DFT results

Within PBE, SnSi7 (R3m) (+1% biaxial strain in the (0001) plane) is found to have an ε_⊥ (normal to the (0001) plane) of -0.390 %.
ordered In0.5Ga0.5Sb0.75P0.25 (R3m) (biaxially strained by +1% in the (0001) plane) was studied in PBE, where its ε_⊥ (normal to the (0001) plane) equals -0.493 %.
Within PBEsol, ordered Hg0.5Zn0.5Te (R3m) (biaxially strained by +1% in the (0001) plane) is found to have an ε_⊥ (normal to the (0001) plane) of -0.730 %.
Within r²SCAN, Ga5InN6 (P3m1) (biaxially strained by -0.5% in the (0001) plane) is found to have an ε_⊥ (normal to the (0001) plane) of 0.257 %.
Within PBE+D3(BJ), BiTe (P-3m1) (+1.6% biaxial strain in the (0001) plane) is found to have an ε_⊥ (normal to the (0001) plane) of -1.791 %.
lithium chloride (P6_3mc) (biaxially strained by -0.8% in the (0001) plane) was studied in PBEsol, where its ε_⊥ (normal to the (0001) plane) equals 0.903 %.
Within r²SCAN, Ti8C5 (R-3m) (biaxially strained by +1.5% in the (0001) plane) is found to have an ε_⊥ (normal to the (0001) plane) of -0.758 %.
Within LDA, Ta3NbC4 (R-3m) (+1.5% biaxial strain in the (0001) plane) is found to have an ε_⊥ (normal to the (0001) plane) of -1.167 %.
Within PBEsol, Al2PBi (R-3m) (biaxially strained by +2.4% in the (0001) plane) is found to have an ε_⊥ (normal to the (0001) plane) of -2.484 %.
Si2CGe (R3m) (biaxially strained by -0.5% in the (0001) plane) was studied in PBE, where its ε_⊥ (normal to the (0001) plane) equals 0.307 %.
GaAlNP (P3m1) (-1% biaxial strain in the (0001) plane) was studied in LDA, where its ε_⊥ (normal to the (0001) plane) equals 0.606 %.
Within PBE+D3(BJ), SnSSe (P6_3mc) (biaxially strained by +1.6% in the (0001) plane) is found to have an ε_⊥ (normal to the (0001) plane) of -1.565 %.
Within PBEsol, BiGaO3 (R3c) (biaxially strained by -2.25% in the (0001) plane) is found to have an ε_⊥ (normal to the (0001) plane) of 1.521 %.
Within PBEsol, Pt3NiAl4 (R3) (biaxially strained by -1.2% in the (0001) plane) is found to have an ε_⊥ (normal to the (0001) plane) of 1.192 %.
Within PBE, ZrNbN2 (P-6m2) (biaxially strained by +1.5% in the (0001) plane) is found to have an ε_⊥ (normal to the (0001) plane) of -0.757 %.
Ca3Mg3Gd2 (R-3m) (+2.4% biaxial strain in the (0001) plane) was studied in PBEsol, where its ε_⊥ (normal to the (0001) plane) equals -0.632 %.